Compound	Symmetry	Method	Result
monoclinic Cs3Gd(PO4)2	P21, No. 4	r2SCAN	occupation n_3p per P atom 1.1; occupied P 3p band center relative to the valence band maximum -4.47 eV; occupation n_2p per O atom 5.1; occupied O 2p band center relative to the valence band maximum -2.19 eV
hexagonal Tb5Ge3B	P63/mcm, No. 193	r2SCAN	occupation n_5d per Tb atom 2.0; centroid of the occupied Tb 5d PDOS (E_F = 0) -2.01 eV; occupation n_4s per Ge atom 1.4; centroid of the occupied Ge 4s PDOS (E_F = 0) -8.08 eV; occupation n_4p per Ge atom 3.1; centroid of the occupied Ge 4p PDOS (E_F = 0) -1.85 eV
Hg2SnI2	Cmmm	r2SCAN+rVV10	occupation n_5d per Hg atom 10; centroid of the occupied Hg 5d PDOS (E_F = 0) -6.62 eV; occupation n_5s per Sn atom 1.9; centroid of the occupied Sn 5s PDOS (E_F = 0) -6.49 eV; occupation n_5p per Sn atom 2.1; occupation n_5p per I atom 5.4
tetragonal Sr2GaNbO6	I4/m, No. 87	r2SCAN	occupation n_2p per O atom 5.0; occupied O 2p band center relative to the valence band maximum -2.01 eV